First-principles data

Task: estimate the SCAN result for a nanosheet of PbO.
Answer: electron affinity 1.93 eV

Q: What does DFT-PBEsol give for the (0 0 1) facet of orthorhombic BaAg2TiSe4 (space group I222) (8.4 Å film)?
A: The electron affinity is 4.36 eV.

Q: What does DFT-PBE give for the (0 0 1) facet of scheelite CaWO4 (11.5 Å film)?
A: The electron affinity is 3.66 eV.

Task: estimate the DFT-PBE result for the (11-20) facet of hexagonal ScH2Cl (space group P6/mmm) (5.4 Å film).
Answer: electron affinity 4.08 eV